Within r2SCAN+D3(BJ)-ATM, Ti4Zn [I4/mmm] is found to have an electronic density of states near the Fermi level (within about 0.2 eV) of 1.215 states/eV per atom.

TiMoSi<sub>2</sub>C<sub>4</sub> [P3m1] (at 4 GPa) was studied in optB88-vdW, where its electronic density of states near the Fermi level (within about 0.2 eV) equals 0.264 states/eV per atom.

IrPdO<sub>4</sub> [Cmmm] (+2.25% (001) biaxial strain, out-of-plane dimension fixed) was studied in GGA-PBEsol, where its electronic density of states near the Fermi level (within about 0.2 eV) equals 0.714 states/eV per atom, its spin polarization near E<sub>F</sub> equals 9.73 % and its largest on-site spin moment equals 0.241 μ_B.

Within HISS, Ru<sub>7</sub>Rh [Cmm2] is found to have an electronic density of states near the Fermi level (within about 0.2 eV) of 0.670 states/eV per atom.

Within SOGGA, SrLaPt2P2 [P-3m1] is found to have an electronic density of states near the Fermi level (within about 0.2 eV) of 0.228 states/eV per atom.

Within GGA-PBEsol, ordered Ta<sub>2</sub>Ga<sub>0.5</sub>Al<sub>0.5</sub>C [P-6m2] is found to have an electronic density of states near the Fermi level (within about 0.2 eV) of 0.351 states/eV per atom, a G<sub>VRH</sub> of 129.0 GPa, a Hill Young's modulus E<sub>H</sub> of 320.6 GPa, a C<sub>11</sub> of 358.4 GPa, a C<sub>12</sub> of 116.9 GPa and a C<sub>13</sub> of 143.9 GPa.

Ga<sub>2</sub>Al<sub>2</sub>N<sub>3</sub>Sb [Amm2] was studied in optB88-vdW (remark: doubtful), where its electronic density of states near the Fermi level (within about 0.2 eV) equals 0.250 states/eV per atom.

Within r²SCAN, SrW2Si2C [P4/mmm] is found to have an electronic density of states near the Fermi level (within about 0.2 eV) of 0.396 states/eV per atom, a direction-averaged ω<sub>p</sub> of 3.693 eV, a Drude plasma frequency for light polarized in the basal plane of 4.212 eV, a Drude plasma frequency for light polarized along c of 2.333 eV, a directionally averaged resistivity–mean free path product of 17.27 10⁻¹⁶ Ω m² and an in-plane ρλ product of 13.56 10⁻¹⁶ Ω m².

Within r²SCAN, V<sub>2</sub>Co<sub>3</sub>Al [P4/mmm] is found to have an electronic density of states near the Fermi level (within about 0.2 eV) of 0.477 states/eV per atom, a spin polarization near E<sub>F</sub> of 86.55 % and a largest on-site spin moment of 1.535 μ_B.

Within HSE, Ti [P6/mmm] is found to have an electronic density of states near the Fermi level (within about 0.2 eV) of 0.421 states/eV per atom and an average Fermi velocity of 2.190 10⁵ m/s.

Within GGA-PBEsol, TiGaSi [Cmcm] (+1.6% strain along [010], no Poisson relaxation) is found to have an electronic density of states near the Fermi level (within about 0.2 eV) of 0.524 states/eV per atom, a strain energy E<sub>s</sub> of 2.252 meV atom⁻¹ and a σ (uniaxial, tension positive) of 2.925 GPa.

Within SCAN+rVV10, Ti4Mo [R-3m] is found to have an electronic density of states near the Fermi level (within about 0.2 eV) of 0.982 states/eV per atom.

La<sub>2</sub>PdIrGa<sub>4</sub> [Amm2] was studied in GGA-PBEsol, where its electronic density of states near the Fermi level (within about 0.2 eV) equals 0.700 states/eV per atom, its G<sub>VRH</sub> equals 19.64 GPa, its Hill Young's modulus E<sub>H</sub> equals 54.12 GPa, its ν<sub>VRH</sub> equals 0.378, its aggregate compressional wave velocity V<sub>P</sub> equals 3.325 km s⁻¹ and its polycrystalline transverse sound velocity equals 1.474 km s⁻¹.

Within OFR2, Sc<sub>4</sub>As<sub>3</sub>Se [Cmmm] (cell parameters taken from Sc<sub>4</sub>Sb<sub>3</sub>Se) is found to have an electronic density of states near the Fermi level (within about 0.2 eV) of 0.336 states/eV per atom.

HfNi<sub>6</sub>Al [P4/mmm] was studied in HSE, where its electronic density of states near the Fermi level (within about 0.2 eV) equals 0.487 states/eV per atom.

Y2C electride [R-3m] (+1.6% biaxial strain in the (0001) plane, other dimensions held) was studied in DFT-LDA, where its electronic density of states near the Fermi level (within about 0.2 eV) equals 0.970 states/eV per atom, its average Fermi velocity equals 2.225 10⁵ m/s, its strain energy E<sub>s</sub> equals 7.110 meV atom⁻¹ and its average in-plane stress (tensile positive) equals 3.154 GPa.

Ga<sub>2</sub>AlPSb<sub>2</sub> [P3m1] (+1% (10-10) biaxial strain) was studied in WC, where its electronic density of states near the Fermi level (within about 0.2 eV) equals 0.043 states/eV per atom.

ordered Zr<sub>2</sub>Ge<sub>0.5</sub>Si<sub>0.5</sub> [I422] (-4.5% (100) biaxial strain) was studied in HISS, where its electronic density of states near the Fermi level (within about 0.2 eV) equals 0.307 states/eV per atom, its strain energy E<sub>s</sub> equals 79.54 meV atom⁻¹ and its average in-plane stress (tensile positive) equals -15.74 GPa.

NbSnSeTe<sub>3</sub> [P3m1] was studied in HSE, where its electronic density of states near the Fermi level (within about 0.2 eV) equals 0.697 states/eV per atom.

Within GGA-PBEsol, BaMgPt<sub>2</sub>Zn [I-4m2] is found to have an electronic density of states near the Fermi level (within about 0.2 eV) of 0.358 states/eV per atom, a G<sub>VRH</sub> of 27.94 GPa, a Hill Young's modulus E<sub>H</sub> of 75.18 GPa, a C<sub>11</sub> of 110.9 GPa, a C<sub>12</sub> of 50.00 GPa and a C<sub>13</sub> of 73.42 GPa.

Within HISS, YCuMnGe2 [I-4m2] (-0.75% uniaxial strain along [110]) is found to have an electronic density of states near the Fermi level (within about 0.2 eV) of 0.303 states/eV per atom, a spin polarization near E<sub>F</sub> of -49.27 %, a largest on-site spin moment of 4.210 μ_B, a strain energy E<sub>s</sub> of 0.392 meV atom⁻¹ and a σ (uniaxial, tension positive) of -0.987 GPa.

Within DFT-LDA, MgYCu<sub>2</sub> [Fm-3m] (cell parameters taken from MgYAu<sub>2</sub>) is found to have an electronic density of states near the Fermi level (within about 0.2 eV) of 0.868 states/eV per atom and an average Fermi velocity of 4.307 10⁵ m/s.

ZrRhPtIn [I-4m2] was studied in GGA-PBEsol, where its electronic density of states near the Fermi level (within about 0.2 eV) equals 0.413 states/eV per atom, its average Fermi velocity equals 2.309 10⁵ m/s, its G<sub>VRH</sub> equals 62.74 GPa, its Hill Young's modulus E<sub>H</sub> equals 169.2 GPa, its C<sub>11</sub> equals 222.9 GPa and its C<sub>12</sub> equals 160.1 GPa.

Within r2SCAN+SOC, PbSi3CGe3 [Pmm2] is found to have an electronic density of states near the Fermi level (within about 0.2 eV) of 0.010 states/eV per atom.

Within HSE, Mg<sub>3</sub>ZrPd<sub>4</sub> [P4/mmm] is found to have an electronic density of states near the Fermi level (within about 0.2 eV) of 0.429 states/eV per atom.

Within HSE, ordered Ba<sub>0.5</sub>Sr<sub>0.5</sub>GaSi [P4mm] is found to have an electronic density of states near the Fermi level (within about 0.2 eV) of 0.315 states/eV per atom.

Within r2SCAN+SOC, V<sub>2</sub>Pt<sub>3</sub> [I4/mmm] is found to have an electronic density of states near the Fermi level (within about 0.2 eV) of 0.632 states/eV per atom.

Nb2B3 [Imm2] (on the lattice of W2B3) was studied in MS2, where its electronic density of states near the Fermi level (within about 0.2 eV) equals 0.414 states/eV per atom.

Ti<sub>2</sub>VCu [P4<sub>2</sub>/mmc] was studied in r²SCAN, where its electronic density of states near the Fermi level (within about 0.2 eV) equals 0.834 states/eV per atom.

Hf<sub>3</sub>CN<sub>2</sub> [I4/mmm] was studied in GGA-PBEsol, where its electronic density of states near the Fermi level (within about 0.2 eV) equals 0.231 states/eV per atom, its G<sub>VRH</sub> equals 189.3 GPa, its Hill Young's modulus E<sub>H</sub> equals 460.9 GPa, its C<sub>11</sub> equals 521.7 GPa, its C<sub>12</sub> equals 192.8 GPa and its C<sub>13</sub> equals 114.3 GPa.

ScInGaAl [Pmmm] was studied in AM05, where its electronic density of states near the Fermi level (within about 0.2 eV) equals 0.427 states/eV per atom.

Within GGA-PBEsol, YAuZn<sub>2</sub>Ge [I4mm] is found to have an electronic density of states near the Fermi level (within about 0.2 eV) of 0.303 states/eV per atom, a G<sub>VRH</sub> of 45.17 GPa, a Hill Young's modulus E<sub>H</sub> of 117.9 GPa, a C<sub>11</sub> of 153.1 GPa, a C<sub>12</sub> of 67.10 GPa and a C<sub>13</sub> of 74.78 GPa.